Simulation summary

formula, system, theory, remark, result
"rearranged form of bare β-Si3N4(0001), after replacing 2 N by 3 O at 0.7 places per nm²", 1.50 nm² supercell, r2SCAN+rVV10, -, "pre-modification mean Bader charge of surface Si that becomes bonded to 1 added O 3.15 e; average Bader charge on surface Si atoms with 1 added O, after surface modification 3.20 e; mean interatomic distance, prior to modification, along the Si–N back bonds that stay intact, for surface Si binding 1 added O 1.775 Å; ⟨d(Si–N)⟩ of the intact back bonds after modification for surface Si bonded to 1 of the added O atoms 1.747 Å"
rearranged F-bearing amorphous Al₂O₃ surface at an adsorbed HF coverage of 3.6 nm⁻², 1.11 nm² supercell, r2SCAN+rVV10, "a rebuilt layer, which a real surface needn't reach; one patch of a glass that a learned potential made", "pre-modification mean Bader charge of surface O that becomes bonded to 1 added H -1.72 e; average Bader charge on surface O atoms with 1 added H, after surface modification -1.53 e; mean interatomic distance, prior to modification, along the O–Al back bonds that stay intact, for surface O binding 1 added H 1.786 Å; ⟨d(O–Al)⟩ of the intact back bonds after modification for surface O bonded to 1 of the added H atoms 1.820 Å"
hydroxylated (1̄11) surface of monoclinic HfO₂ (2.3 μ1-OH and 2.3 bridging OH per nm²) with 4.6 HF per nm² adsorbed, 1.31 nm² supercell, r2SCAN+rVV10, "a rebuilt layer, which a real surface needn't reach", "pre-modification mean Bader charge of surface O that becomes bonded to 1 added H -1.29 e; average Bader charge on surface O atoms with 1 added H, after surface modification -1.23 e; mean interatomic distance, prior to modification, along the O–Hf back bonds that stay intact, for surface O binding 1 added H 2.123 Å; ⟨d(O–Hf)⟩ of the intact back bonds after modification for surface O bonded to 1 of the added H atoms 2.284 Å"
"wurtzite ZnO(0001) hydroxylated with 5.6 bridging OH per nm², after substitution of 0.9 OH per nm² by F", 1.08 nm² supercell, r2SCAN+rVV10, the polar slab has an unscreened field, "pre-modification mean Bader charge of surface Zn that becomes bonded to 1 added F 1.30 e; average Bader charge on surface Zn atoms with 1 added F, after surface modification 1.35 e; mean interatomic distance, prior to modification, along the Zn–O back bonds that stay intact, for surface Zn binding 1 added F 2.012 Å; ⟨d(Zn–O)⟩ of the intact back bonds after modification for surface Zn bonded to 1 of the added F atoms 2.045 Å"
initially clean rutile TiO₂(110) with 5.2 O atoms per nm² each replaced by 2 F atoms, 1.15 nm² supercell, r2SCAN+rVV10, sensitive to the slab's thickness, "pre-modification mean Bader charge of surface Ti that becomes bonded to 1 added F 2.35 e; average Bader charge on surface Ti atoms with 1 added F, after surface modification 2.38 e; mean interatomic distance, prior to modification, along the Ti–O back bonds that stay intact, for surface Ti binding 1 added F 1.953 Å; ⟨d(Ti–O)⟩ of the intact back bonds after modification for surface Ti bonded to 1 of the added F atoms 1.962 Å"
"Si(111):H with one H on every top-layer Si atom, after uptake of 5.2 HF per nm²", 1.15 nm² supercell, r2SCAN+rVV10, "a rebuilt layer, which a real surface needn't reach", "pre-modification mean Bader charge of surface Si that becomes bonded to 1 added H 0.16 e; average Bader charge on surface Si atoms with 1 added H, after surface modification 0.86 e; mean Si–Si back-bond length before modification, for back bonds that stay intact, surface Si bonded to 1 of the added H 2.351 Å; average length of the unbroken Si–Si back bonds after surface modification, for surface Si atoms with 1 added H attached 2.341 Å"
"initially bare Cu(110), after adsorbing 2.8 I per nm²", 0.72 nm² cell, r2SCAN+rVV10, -, "pre-modification mean Bader charge of surface Cu that becomes bonded to 1 added I 0.00 e; average Bader charge on surface Cu atoms with 1 added I, after surface modification 0.07 e; mean Cu–Cu back-bond length before modification, for back bonds that stay intact, surface Cu bonded to 1 of the added I 2.474 Å; average length of the unbroken Cu–Cu back bonds after surface modification, for surface Cu atoms with 1 added I attached 2.494 Å"
rearranged F-bearing amorphous SiO₂ surface at an adsorbed HF coverage of 4.1 nm⁻², 1.45 nm² supercell, r2SCAN+rVV10, "a rebuilt layer, which a real surface needn't reach; one patch of a glass that a learned potential made", "pre-modification mean Bader charge of surface O that becomes bonded to 1 added H -1.68 e; average Bader charge on surface O atoms with 1 added H, after surface modification -1.48 e; mean interatomic distance, prior to modification, along the O–Si back bonds that stay intact, for surface O binding 1 added H 1.614 Å; ⟨d(O–Si)⟩ of the intact back bonds after modification for surface O bonded to 1 of the added H atoms 1.614 Å"
"a rearranged form of amorphous InGaZnO4 with OH, after replacing 6.9 OH per nm² by Br", 1.16 nm² cell, r2SCAN+rVV10, "a rebuilt layer, which a real surface needn't reach; one patch of a glass that a learned potential made", "pre-modification mean Bader charge of surface Ga that becomes bonded to 1 added Br 1.95 e; average Bader charge on surface Ga atoms with 1 added Br, after surface modification 1.84 e; mean interatomic distance, prior to modification, along the Ga–O back bonds that stay intact, for surface Ga binding 1 added Br 1.869 Å; ⟨d(Ga–O)⟩ of the intact back bonds after modification for surface Ga bonded to 1 of the added Br atoms 1.865 Å"
initially clean AlN(101̄0) after adsorption of 8.6 H atoms per nm², 0.93 nm² supercell, r2SCAN+rVV10, -, "pre-modification mean Bader charge of surface N that becomes bonded to 1 added H -2.42 e; average Bader charge on surface N atoms with 1 added H, after surface modification -2.07 e; mean interatomic distance, prior to modification, along the N–Al back bonds that stay intact, for surface N binding 1 added H 1.804 Å; ⟨d(N–Al)⟩ of the intact back bonds after modification for surface N bonded to 1 of the added H atoms 1.892 Å"
"Si₀.₅Ge₀.₅(100)-(2×1) with one H on each dimer atom, after exchanging 6.5 H per nm² for F", 1.23 nm² supercell, r2SCAN+rVV10, "a rebuilt layer, which a real surface needn't reach; one random arrangement of the alloy", "mean Bader charge on the unmodified surface, lifted Si bonded to 3 added F 0.96 e; ⟨q_Bader⟩ after modification, lifted surface Si bonded to 3 added F 2.65 e"
hydroxylated m-ZrO₂(1̄11) (4.5 bridging OH/nm²) after adsorption of 0.8 HF/nm², 1.33 nm² supercell, r2SCAN+rVV10, "a rebuilt layer, which a real surface needn't reach", "pre-modification mean Bader charge of surface O that becomes bonded to 1 added H -1.26 e; average Bader charge on surface O atoms with 1 added H, after surface modification -1.24 e; mean interatomic distance, prior to modification, along the O–Zr back bonds that stay intact, for surface O binding 1 added H 2.366 Å; ⟨d(O–Zr)⟩ of the intact back bonds after modification for surface O bonded to 1 of the added H atoms 2.319 Å"
initially clean RuAl(110) after adsorption of 16.0 N atoms per nm², 1.00 nm² supercell, r2SCAN+rVV10, "a rebuilt layer, which a real surface needn't reach; r2SCAN+rVV10's magnetism here may be an artefact", "pre-modification mean Bader charge of surface Al that becomes bonded to 1 added N 2.16 e; average Bader charge on surface Al atoms with 1 added N, after surface modification 2.22 e; mean interatomic distance, prior to modification, along the Al–Ru back bonds that stay intact, for surface Al binding 1 added N 2.573 Å; ⟨d(Al–Ru)⟩ of the intact back bonds after modification for surface Al bonded to 1 of the added N atoms 2.656 Å"
"S adsorbed on clean Ir(111), coverage 11.8 nm⁻²", 0.76 nm² supercell, r2SCAN+rVV10, "a rebuilt layer, which a real surface needn't reach", "mean Bader charge on the unmodified surface, lifted Ir bonded to 4 added S -0.07 e; ⟨q_Bader⟩ after modification, lifted surface Ir bonded to 4 added S 0.39 e; average length of the intact Ir–Ir back bonds before surface modification, for a lifted surface Ir that binds 4 added S 2.711 Å; final (post-modification) average length of the surviving Ir–Ir back bonds of a lifted surface Ir that has gained 4 S from the added atoms 2.887 Å"
"initially bare GaN(10-10), after replacing 1.0 N per nm² by 3 Cl each", 0.99 nm² cell, r2SCAN+rVV10, -, "pre-modification mean Bader charge of surface Ga that becomes bonded to 1 added Cl 1.62 e; average Bader charge on surface Ga atoms with 1 added Cl, after surface modification 1.67 e; mean interatomic distance, prior to modification, along the Ga–N back bonds that stay intact, for surface Ga binding 1 added Cl 1.918 Å; ⟨d(Ga–N)⟩ of the intact back bonds after modification for surface Ga bonded to 1 of the added Cl atoms 1.939 Å"
initially clean NiAl(110) after adsorption of 17.3 F atoms per nm², 0.92 nm² supercell, r2SCAN+rVV10, "a rebuilt layer, which a real surface needn't reach", "pre-modification mean Bader charge of surface Al that becomes bonded to 1 added F 1.51 e; average Bader charge on surface Al atoms with 1 added F, after surface modification 2.05 e; mean interatomic distance, prior to modification, along the Al–Ni back bonds that stay intact, for surface Al binding 1 added F 2.508 Å; ⟨d(Al–Ni)⟩ of the intact back bonds after modification for surface Al bonded to 1 of the added F atoms 2.483 Å"